First-principles data

## V_O + S near the interface of a-HfO$_{2}$ on a-InGa$_{3}$Zn$_{2}$O$_{8}$, 0.7 Å deep in a-InGa$_{3}$Zn$_{2}$O$_{8}$, measured from interface 1
TASK results
remark: one site in one model; a metastable level in HSE06; includes a wider rearrangement of the stack; the same calculation in HSE06 missed its lab check
E(+5/+4) − E$_{V}$, with E$_{V}$ of amorphous InGa$_{3}$Zn$_{2}$O$_{8}$: 1.56 eV